{"formula": "amorphous SiO₂ surface bearing 4.1 OH groups per nm²", "case": "reaction [C2HN3]H* + RuO4 → [C2HN3]ORuO2(OH)* at a full inhibitor layer of 1,2,4-triazole (bound by triazole + OH* → C2H2N3* + H2O; 3.4 per nm²), less one molecule per cell,, 1.45 nm² cell, gas at 10 Pa", "xc": "transition-state theory on optB88-vdW//r2SCAN+rVV10", "remark": "not checked against measurements; from a constrained structure, not a true saddle; one patch of a glass that a learned potential made; the slab has a lower form; with estimated vibrations", "Arrhenius activation energy for reaction from the adsorbed state (250 °C) [eV]": 0.95, "log k (base 10, k in s⁻¹) for the surface reaction from the adsorbed state at 250 °C": 2.1, "log10 of the backward rate constant (s⁻¹) at 250 °C": -7.1, "log10 of the reaction probability per surface collision at 250 °C": -8.9}